Calculated properties

We ran r2SCAN on r2SCAN+rVV10 geometries on the adsorbed product of the step O-TiF3* + H2O → O-TiF2(OH)* + HF (earlier: TiF4 binds at O-H and loses F as HF) on OH-terminated anatase TiO$_2$(001) (4.7 terminal OH nm⁻²) (coverage 0.78 per nm²) (remark: the real surface's full reconstruction is left out; the product may have lower forms) and found that its shift of the vacuum level by the adsorbate (relative to the adsorbate-free surface) is 0.32 eV.

When a rearranged fluorinated (10$\bar{1}$0)-oriented wurtzite ZnO surface with F, after adsorption of 1.5 × 10¹⁴ HF molecules/cm² (1.34 nm² cell) is calculated with RPBE//r2SCAN+rVV10 (remark: a rebuilt layer, which a real surface needn't reach), the shift of the vacuum level from the unmodified surface (against the potential deep in the slab) is -0.23 eV.

We ran ωB97X-D3(BJ) on the exchange reaction MoO$_2$Cl$_2$(g) + GeH$_4$(g) → MoH(O)$_2$Cl(g) + GeH$_3$Cl(g) and found that its reaction entropy at 298 K and 1 bar is 23.1 J/(mol K) and its zero-point contribution to the reaction enthalpy is 1.2 kJ/mol.

When the reaction N(surface) + 1/2 O2(g) → O(surface) + 1/2 N2(g) on initially clean ZrN(100) with 1.2 nm⁻² N exchanged for O (0.84 nm² cell) is calculated with rev-vdW-DF2//r2SCAN+rVV10 (remark: not checked against measurements), the mean reaction energy (from zero up to this coverage) is -1.96 eV.

We ran rev-vdW-DF2 on the reaction Al(CH3CH(CH2)CH3)* → Al* + CH3CH(CH2)CH3* on Al-terminated D023-ZrAl3(110) and found that its Al-C distance in the transition state (breaking bond) is 2.17 Å, its magnitude of the transition state's imaginary frequency (rigid slab) is 75 cm-1, its net Bader charge on the adsorbate in the transition state is -0.37 e and its zero-point correction to the forward barrier is -0.04 eV.

We ran rev-vdW-DF2 on a Fe monomer on bare RuAl(110) and found that its distance to the nearest Ru atom (at its lowest site) is 2.32 Å, its height above the clean surface's outermost atom (at its lowest site) is 1.71 Å, its Bader charge (at its lowest site) is 0.04 e and its magnitude of its Hirshfeld spin moment (at its lowest site) is 3.06 μB.

When interstitial B at the Σ9 (221)[1-10] symmetric tilt grain boundary in CsCl-type NiAl (one B atom per 0.25 nm² of boundary, pulled along its normal at 0 K with the lateral lattice held, 56-site bicrystal 4.0 Å across at its narrowest with boundaries 14 Å apart, strain counted from the clean bicrystal's length, tension positive) is calculated with DFT-PBEsol (remark: a lower structure of the boundary may exist; a rearranged structure's, as it has already given way in part), the normal stress (at 18% strain) is 15.9 GPa, the normal stress (at 21% strain) is 17.8 GPa, the normal stress (at 24% strain) is 19.2 GPa, the normal stress (at 24.75% strain) is 19.4 GPa, the normal stress (at 25.5% strain) is 19.1 GPa and the normal stress (at 27% strain) is 19.0 GPa.

We ran PBEsol on HSE06 geometries on the S-vacancy pair ($\mathrm{S_{As}}$–$\mathrm{V_{Ga}}$) in zinc-blende GaAs (charge 0, spin 1, about Cs symmetry, nucleus: S with 3 Ga at 2.37 Å, part of the defect, 4.01 Å from the atom with the most spin) (remark: the ground state is unsure; the isotropic part lacks core polarization) and found that its isotropic ³³S hyperfine coupling a is 0.01 MHz and its axial ³³S hyperfine coupling b (A∥ = a + 2b) is -0.37 MHz.

When InAlP$_2$:Si (P-4m2, [Si] = 6.8×10²⁰ cm⁻³, 6.25% of In sites) (ordered alloy, periodic array of neutral dopants, at the undoped r2SCAN lattice) is calculated with DFT-r2SCAN (remark: not checked against measurements; rough, as the carriers share unlike valleys), the mean linear lattice strain if the cell were freed is -0.370 %, the lattice strain along c if the cell were freed is -0.235 %, the lattice strain perpendicular to c if the cell were freed is -0.437 %, the linear lattice strain per dopant density is -5.43 Å³ and the calculated change in the band gap from the dopants' lattice strain alone is -0.026 eV.

We ran HSE06 on r2SCAN geometries on an O atom (bonded to 2 In, 1 Ga and 1 Zn; 3.18 Å from the defect) at an O vacancy holding one H (charge +1; as H on metal; the missing O was bonded to 1 In, 2 Ga and 1 Zn; nearest metals Ga at 1.9 Å, In at 2.4 Å, Zn at 2.5 Å, Ga at 2.6 Å and Ga at 3.5 Å) in amorphous multicomponent oxide with In, Ga and Zn cations in a mole ratio of 3:2:1 (remark: such values missed their lab check; a learned potential made the glass) and found that its quadrupole coupling C_Q of ¹⁷O is 2.61 MHz.

When H diffusion away from the bulk at the Si-terminated Mo$_3$Si(110) surface (1.5 H atoms/nm², from its most stable site 2.15 to 4.3 Å deep to that up to 2.15 Å deep) is calculated with rev-vdW-DF2 (remark: not checked against measurements; not the effective barrier, as the route passes a lower minimum that would trap the atom), the energy of the saddle point relative to the starting site (without zero-point energy) is 0.38 eV.

When the Zn-Zn pair ($\mathrm{Zn_{Al}}$–$\mathrm{Zn_{Al}}$) in corundum (Al$_2$O$_3$) (charge -1, spin 1/2, about C1 symmetry, nucleus: O with 3 Al at 1.82 to 1.93 Å and 1 Zn at 1.92 Å, 3.91 Å from the atom with the most spin) is calculated with r2SCAN on HSE06 geometries (remark: HSE06, which gave the structure, may spread the hole too far), the quadrupole coupling eQVzz/h of ¹⁷O is 2.36 MHz and the net spin on the atom (in its Voronoi cell) is 0.059 electrons.

When a Ga atom (bonded to 4 O; to 5 O without the defect; 3.98 Å from the defect) at an O vacancy with one H 3.0 Å away (charge +1; as H on metal; the missing O was bonded to 2 In and 2 Ga; the metals nearest to the vacant site are In at 2.2 Å, Ga at 2.4 Å, Ga at 2.4 Å, In at 2.8 Å and Ga at 3.4 Å) in amorphous indium gallium oxide with an atomic In:Ga ratio of 1:1 is calculated with HSE06 on r2SCAN geometries (remark: such values missed their lab check; a learned potential made the glass), the quadrupole coupling C_Q of ⁷¹Ga is -24.7 MHz.

We ran ωB97M-V//r2SCAN+rVV10 on the etch step *Hf + *OH + HF(g) + NH3(g) → *Hf-F + H2O(g) + NH3(g) (HF turning OH into H2O, with NH3 as the proton's relay) on hydroxylated monoclinic HfO$_2$ (001) slab, 7.6 bridging OH per nm² (1.06 nm² cell) (remark: not checked against measurements; a better way to the gas may need less; the product is barely a minimum) and found that its desorption energy of both gaseous products is 2.01 eV.

When Hf-site Ta in HfZrO$_4$ [P2$_1$, No. 4] (an ordered alloy) is calculated with DFT-r2SCAN (remark: the spin is unsure), the unpaired electrons (charge -5) is 0.0.

We ran TASK on an In-site vacancy near the interface of HfO$_2$ atop In-terminated InAs(001) (3.5 Å into the InAs from interface 2, the lower cation-terminated (001) face of InAs against HfO2, at a site bonded to 4 As) (remark: one site in one model; not converged with the cell's size; the same calculation in HSE06 missed its lab check) and found that its effective correlation energy U (charge -1) is 0.76 eV.

When a Ga atom (neighbours O at 1.90, 1.92, 1.94 and 2.05 Å; H at 1.60 Å; nearest metal Ga at 2.80 Å; 1.6 Å from the defect) at two interstitial H from a split H2 (charge 0; as one H on metal and a hydroxyl; the metals nearest to either H are Ga at 1.6 Å, Ga at 2.4 Å, Ga at 2.5 Å, Zn at 2.8 Å and Ga at 3.0 Å) in amorphous gallium zinc oxide with an atomic Ga:Zn ratio of 5:1 is calculated with DFT-r2SCAN (remark: such values missed their lab check; a learned potential made the glass), the quadrupole coupling C_Q of ⁷¹Ga is 20.0 MHz and the field-gradient asymmetry η is 0.62.

When an O atom (bonded to C) of intact adsorbed CO on bare In0.5Ga0.5As(110) (coverage 0.69 per nm²) is calculated with HSE06 ΔSCF on r2SCAN+rVV10 geometries (remark: not checked against measurements; the alloy is an ordered stand-in; less sure, as electrons probably drifted into a level that the hole pulls down), the core-level O 1s binding-energy shift (relative to O bonded to C in gaseous CO) is -3.23 eV.

We ran harmonic transition-state theory on r2SCAN+rVV10//rev-vdW-DF2 on the bond scission of adsorbed Al(CH$_3$)$_2$ that gives Al(CH$_3$)* and CH$_3$* on the Al-terminated (10$\bar{1}$1) surface of Ni$_2$Al$_3$ (remark: the same calculation in rev-vdW-DF2 missed its lab check on barriers) and found that its log10 of the forward rate constant in s⁻¹ (200 °C) is 12.3, its log10 of the forward rate constant in s⁻¹ (300 °C) is 12.4, its log10 of the forward rate constant in s⁻¹ (400 °C) is 12.5 and its log10 of the backward rate constant in s⁻¹ (300 °C, per site at unit coverages) is 6.4.

When an O atom (bonded to 2 Ga and 1 Zn; 1.56 Å from the defect) at an O vacancy (charge +2; the missing O was bonded to 1 Ga and 3 Zn; nearest metals Zn at 2.0 Å, Zn at 2.4 Å, Zn at 2.6 Å, Ga at 2.6 Å and Zn at 3.0 Å) in amorphous Ga-Zn oxide (Ga:Zn = 1:5) is calculated with DFT-r2SCAN (remark: not checked against measurements; a learned potential made the glass; without the cell's charged background, about 0.2 eV higher per unit of positive charge; with the core hole its sign may differ), the initial-state O 1s binding-energy shift (relative to its element's mean in the defect-free film) is 0.34 eV and the initial-state O 1s binding-energy shift (relative to the same atom without the defect) is 0.52 eV.

When ScCp3 adsorbed on Al/Sc-terminated Al3Sc(111) precovered with 10.3 Sc per nm² (2.03 nm² cell) is calculated with rev-vdW-DF2 (remark: this method missed its lab check on clean surfaces; an adsorbed state may be short-lived; it may split as it lands), the adsorption energy (negative if bound) is -4.06 eV.

When the Ga-H pair ($\mathrm{Ga_{Si}}$–$\mathrm{H_{i}}$) in 4H-SiC (4H polytype, charge -1, spin 1/2, on the quasi-cubic site of Si, about Cs symmetry, nucleus: Ga with 4 C at 1.99 to 2.01 Å, part of the defect, 2.42 Å from the atom with the most spin) is calculated with PBEsol on HSE06 geometries (remark: this charge is never the stable one; the isotropic part lacks core polarization), the isotropic ⁶⁹Ga hyperfine coupling a is 76.6 MHz and the axial ⁶⁹Ga hyperfine coupling b (A∥ = a + 2b) is 4.25 MHz.

We ran ωB97M-V//ωB97X-D3(BJ) on the gas-phase dissociative electron attachment e⁻ + Se(NH2)(NHtBu) → Se(NHtBu)⁻ + NH2 (remark: not checked against measurements) and found that its thermochemical threshold energy at 0 K is 0.85 eV.

We ran DFT-r2SCAN on an O atom (bonded to 2 In and 2 Zn; 2.61 Å from the defect) at an O vacancy (charge +2; the missing O was bonded to 4 In; nearest metals In at 2.3 Å, In at 2.4 Å, In at 2.4 Å, Zn at 2.8 Å and In at 3.3 Å) in amorphous In-Ga-Zn oxide (In:Ga:Zn = 1:1:2) (remark: not checked against measurements; a learned potential made the glass; includes a lasting rearrangement of the glass; without the cell's charged background, about 0.2 eV higher per unit of positive charge; with the core hole its sign may differ) and found that its initial-state O 1s binding-energy shift (relative to its element's mean in the defect-free film) is 0.05 eV and its initial-state O 1s binding-energy shift (relative to the same atom without the defect) is -0.06 eV.

We ran PBE0-D3(BJ)/SMD//B3LYP-D4 on aqueous acid attack by H$_3$O⁺ on cluster-modeled SiO$_2$ (Si(OH)F$_2$-OSiH$_3$) with hydrolytic Si-O bond rupture (2 further explicit waters, etchant at 1 mol/L, associative path) (remark: this method missed its lab check; probably too high, as the hydronium must stay beside the bond) and found that its Gibbs energy barrier at 25 °C (largest rise from the reactants or any minimum reached first) is 75.9 kJ/mol and its log10 of the Eyring rate per bond in s⁻¹ (25 °C, 1 mol/L of etchant) is -0.5.

We ran DFT-HSE06 on a complex of an O vacancy and 2 substitutional La (replacing 2 neighboring Hf) close to the amorphous HfO$_2$/amorphous SiO$_2$ interface (5.5 Å into the amorphous HfO2 from interface 1) (remark: one site in one model; a lower structure may be missing; includes a wider rearrangement of the stack; a hybrid's energy for a metal is a doubtful reference; not checked against measurements) and found that its passivation reaction energy (negative if exothermic) exchanging atoms with double hcp La and hcp Hf (Fermi level at mid-gap of amorphous HfO2) is 1.04 eV.

When a surface Si atom (bonded to 4 Ni, and to N of the adsorbate; level with the adsorbate-free surface's top heavy atom) beside intact adsorbed NMe3 on bare NiSi(010), in the setting Pnma, whose b is the shortest axis (coverage 0.89 per nm²) is calculated with PBEsol ΔSCF on r2SCAN+rVV10 geometries (remark: its lab check passed, but had no case like this; the thin slab distorts; the surface is metastable, as it has a lower form), the core-level Si 2p3/2 binding energy (from the Fermi level, calibrated to one measured line) is 100.18 eV and the core-level Si 2p3/2 binding-energy shift (relative to the substrate's own line) is 0.41 eV.

We ran LAK with a full core hole on r2SCAN geometries on an O atom (of a hydroxyl; neighbours Zn at 1.99 Å (which has 4 O), Ga at 2.05 Å (6 O), Zn at 2.08 Å (5 O); H at 0.969 Å; 0.97 Å from the defect) at interstitial H (charge +1; as a hydroxyl; nearest metals Zn at 2.3 Å, Ga at 2.5 Å, Zn at 2.5 Å, In at 2.7 Å and Ga at 2.9 Å) in amorphous In-Ga-Zn oxide (In:Ga:Zn = 2:1:2) (1 eV broadening, energy scale calibrated to ZnO's measured peak) (remark: such values missed their lab check; a learned potential made the glass) and found that its onset of the O K-edge absorption (where the cross-section reaches 0.25 Mb) is 533.52 eV, its centroid of the O K-edge absorption (over 528 to 548 eV) is 539.64 eV, its peak energy of the O K-edge absorption (1st of 3 peaks) is 535.4 eV, its peak energy of the O K-edge absorption (2nd of 3 peaks) is 540.3 eV and its peak energy of the O K-edge absorption (3rd of 3 peaks) is 546.6 eV.

We ran HSE06 on r2SCAN+rVV10 geometries on antipolar orthorhombic (Pbca) HfO2 with Er on 6.25% of the cation sites and compensating vacancies on 1.56% of the O sites (clamped to the polar phase's (111) plane at 0% biaxial strain, in its own lowest orientation, one quasi-random Hf30Er2O63 cell) (remark: not checked against measurements) and found that its energy relative to the polar Pca21 film is -10.3 meV per formula unit.

When WF6 adsorbed on bare GaP(110) (coverage 0.80 per nm², intact) is calculated with r2SCAN+rVV10, the net Bader charge on the adsorbate is -0.50 e and the vacuum level shift on adsorption is 0.38 eV.

We ran LC-ωPBE-D3(BJ)/SMD//B3LYP-D4 on the aqueous cleavage of the Si-N bond of Si(OSiH3)2(NH2)-NHSiH3 (a cluster model of silicon oxynitride) by HF with H3PO4 (3 further explicit waters, etchant at 1 mol/L, its parts already together, associative path) (remark: this method missed its lab check) and found that its Gibbs energy of the seventh transition state relative to the separated reactants (Si-N breaks, 25 °C) is -20.6 kJ/mol and its Gibbs energy of the product complex relative to the separated reactants (25 °C) is -76.4 kJ/mol.

When Rh(EtCp)(cod) adsorbed on Rh(211) precovered with 7.9 NH per nm² (1.78 nm² cell, cod: 1,5-cyclooctadiene) is calculated with rev-vdW-DF2 (remark: this method missed its lab check on clean surfaces), the adsorption energy (negative if bound) is -0.97 eV.